Computed values

hexagonal WC in P-6m2, hexagonal (WC-type, uniaxial strain perpendicular to (11-20), lateral lattice parameters fixed) was studied in DFT-r2SCAN, where its longitudinal stiffness coefficient in the linear elastic regime equals 737 GPa.
Within DFT-r2SCAN, CoAl in Pm-3m (in uniaxial strain normal to (110), lateral lattice held) is found to have a longitudinal stiffness coefficient in the linear elastic regime of 402 GPa.